{"compound": "α-cristobalite SiO₂(101) surface with 4.9 single silanol groups per nm²", "system": "band of the Si-O stretch of OH bonded to Si (mixed with the motion of the slab's own bonds; the lower in wavenumber of 2 such; one mode per cell) at the reacting site before the step Hf-O-H* + SiMe3(NMe2) → Hf-O-SiMe3* + HNMe2 (earlier: HfCl4 binds at O-H and loses Cl as HCl, then H2O replaces the grafted group's Cl with OH, releasing HCl (three times)), cell area 1.6 nm²", "method": "rev-vdW-DF2", "remark": "not checked against measurements", "infrared band strength per cell for out-of-plane polarisation [km/mol]": 46}
{"compound": "(0001)-oriented α-Al₂O₃ with a hydroxylated surface (15.3 bridging OH sites/nm²)", "system": "band of the bend of OH bonded to two Al and Hf (the higher in wavenumber of 2 such; 2 modes per cell) at the reacting site after the step O-H* + HfBr4 → O-HfBr3* + HBr, cell area 1.4 nm²", "method": "r²SCAN+rVV10", "remark": "not checked against measurements; the product may have lower forms", "infrared band strength per cell for out-of-plane polarisation [km/mol]": 130}
{"compound": "amorphous Ta2O5 with 4.7 OH per nm²", "system": "band of the bend of OH bonded to Ta (the 3rd highest in wavenumber of 3 such; one mode per cell), 1.3 nm² cell", "method": "r²SCAN+rVV10", "remark": "not checked against measurements; one small patch, and a learned potential made the glass; less sure, as it couples to atoms that were held", "infrared band strength per cell for out-of-plane polarisation [km/mol]": 24}
{"compound": "bare Mo(110)", "system": "band of the Si-H stretch of SiH bonded to four Mo (one mode per cell) at the reacting site after the step SiH3* → SiH2* + H* (earlier: SiH4 dissociates at its bond to H), 1.1 nm² cell", "method": "rev-vdW-DF2", "remark": "not checked against measurements; the product may have lower forms", "infrared band strength per cell for out-of-plane polarisation [km/mol]": 34}
{"compound": "bare Ru(0001)", "system": "band of the C-C stretch of CH bonded to two C, Pt and Ru (mixed with the bend of CH bonded to two C, Pt and Ru; the lower in wavenumber of 2 such; 2 modes per cell) at the reacting site after the step Pt(MeCp)Me3 → C9H15Pt* + H* (Pt(MeCp)Me3 dissociates at a C-H bond of the ring's methyl), 1.0 nm² cell", "method": "DFT (PBEsol)", "remark": "not checked against measurements; the product may have lower forms", "infrared band strength per cell for out-of-plane polarisation [km/mol]": 3.8}
{"compound": "amorphous InGaZnO4 with 6.9 OH per nm²", "system": "band of the O-H stretch of OH bonded to two Zn (one mode per cell) at the reacting site before the step O-H* + AlMe3 → O-AlMe2* + CH4, 1.2 nm² cell", "method": "rev-vdW-DF2", "remark": "not checked against measurements; one small patch, and a learned potential made the glass", "infrared band strength per cell for out-of-plane polarisation [km/mol]": 19}
{"compound": "β-Si3N4(0001) with 6.0 NH2 and 6.0 NH per nm²", "system": "band of the Si-N stretch of NH2 bonded to Si (mixed with the motion of the slab's own bonds; 7 modes per cell) at the reacting site before the step N-H* + MoCl5 → N-MoCl4* + HCl, 1.5 nm² cell", "method": "DFT (PBEsol)", "remark": "not checked against measurements", "infrared band strength per cell for out-of-plane polarisation [km/mol]": 75}
{"compound": "clean (2 × 1) Si(001) surface", "system": "band of the scissor of SiH2 bonded to Cl and Ge (one mode per cell) at the reacting site after the step SiH3Cl(g) → SiH2Cl* + H* (at the two atoms of one dimer (bare Si and bare Ge)), cell area 2.4 nm²", "method": "DFT (PBEsol)", "remark": "not checked against measurements; the product may have lower forms", "infrared band strength per cell for out-of-plane polarisation [km/mol]": 27}
{"compound": "Ge(100)-(2×1):H,OH (one of each per dimer, OH at the same end of every dimer in a row)", "system": "band of the Hf-O stretch of O bonded to Ge and Hf (mixed with the motion of the slab's own bonds; Ge-O stretch of O bonded to Ge and Hf; 2 modes per cell) at the reacting site after the step O-H* + Hf(NEtMe)4 → O-Hf(NEtMe)3* + HNEtMe, cell area 1.3 nm²", "method": "rev-vdW-DF2", "remark": "not checked against measurements; the product may have lower forms", "infrared band strength per cell for out-of-plane polarisation [km/mol]": 1.8}
{"compound": "NH₂/H-terminated GaN(10-10) (one NH₂ on each surface Ga, one H on each surface N)", "system": "band of the antisymmetric N-H stretch of weakly hydrogen-bonded NH2 bonded to Ga (4 modes per cell) at the reacting site before the step N-H* + HfCl4 → N-HfCl3* + HCl, cell area 1.0 nm²", "method": "DFT (PBEsol)", "remark": "not checked against measurements", "infrared band strength per cell for out-of-plane polarisation [km/mol]": 0.8}
{"compound": "clean Si₀.₅Ge₀.₅(001)(2×1)", "system": "band of the rock of SiH3 bonded to Si (mixed with the motion of the slab's own bonds; 2 modes per cell) at the reacting site after the step SiH4(g) → SiH3* + H* (at the two atoms of one dimer (bare Si and bare Si)), cell area 2.5 nm²", "method": "r²SCAN+rVV10", "remark": "not checked against measurements; the product may have lower forms", "infrared band strength per cell for out-of-plane polarisation [km/mol]": 1.2}
{"compound": "hydroxylated anatase TiO₂(001) surface (4.7 terminal OH/nm²)", "system": "band of the bend of OH bonded to Ti (mixed with the Ti-O stretch of OH bonded to Ti; the 4th highest in wavenumber of 4 such; one mode per cell), cell area 1.3 nm²", "method": "r²SCAN+rVV10", "remark": "not checked against measurements; the real surface's full reconstruction is left out; less sure, as it couples to atoms that were held", "infrared band strength per cell for out-of-plane polarisation [km/mol]": 1.2}
{"compound": "hydroxylated (-111) face of monoclinic-phase HfO₂ with singly coordinated OH at 2.3 nm⁻² and bridging OH at 2.3 nm⁻²", "system": "band of the O-H stretch of hydrogen-bonded OH bonded to two Hf (2 modes per cell) at the reacting site before the step O-H* + Si2Cl6 → O-Si(SiCl3)Cl2* + HCl (SiCl3 = trichlorosilyl), cell area 1.3 nm²", "method": "rev-vdW-DF2", "remark": "not checked against measurements", "infrared band strength per cell for out-of-plane polarisation [km/mol]": 74}